amorphous SiO2 with a surface OH density of 4.1 nm⁻², etch step (*O)2SiF2 + CF4(g) → (*O)SiF3 + *OCF3 (CF4 breaking the Si-O back bond; once the site has reacted with 1 HF), at the Si that starts bonded to F at 1.57, F at 1.58, O at 1.60 and O at 1.61 Å, whose 1.61 Å bond breaks, 1.45 nm² cell | rev-vdW-DF2//r2SCAN+rVV10 (remark: r2SCAN+rVV10 missed its lab check on barriers; one patch of a glass that a learned potential made; one site of one small amorphous model; the surface is metastable, as it has a lower form) | activation energy E_a with respect to the adsorbed reactant state: 2.79 eV | relative TS energy (separated reactants = 0): 2.56 eV | reverse activation barrier: 2.92 eV | largest energy rise from any state to a later one on the reaction profile (overall barrier): 2.79 eV
H-terminated Si(100)-(2×1), one H per surface dimer atom, reaction Si-H* + HfCpCl3 → Si-Cl* + HfH(C5H5)Cl2 (HfCpCl3 = trichloro(cyclopentadienyl)hafnium), 1.18 nm² cell | r2SCAN+rVV10 (remark: this method missed its lab check on barriers) | reaction barrier from the adsorbed state: 1.20 eV | E_TS − E(separated reactants): 0.73 eV